First-principles data

DFT (r2SCAN) run on zinc-blende aluminum arsenide (space group F4̄3m), O incorporated on the As sublattice complexed with O incorporated on the As sublattice (O_As–O_As), charge +2 (remark: such values missed their lab check, which had only other elements; one k-point can split like atoms by about 0.3 eV) finished: initial-state shift in Al 2p core-electron binding energy (ΔCEBE) from its perfect-crystal value, for a single atom 1.2 Å from the defect center = 1.88 eV, initial-state Al 2p BE shift vs. the perfect crystal (avg. of 4 atoms, 2.7 Å from defect center) = 1.20 eV, initial-state Al 2p BE shift vs. the perfect crystal (avg. of 2 atoms, 5.0 Å from defect center) = 1.08 eV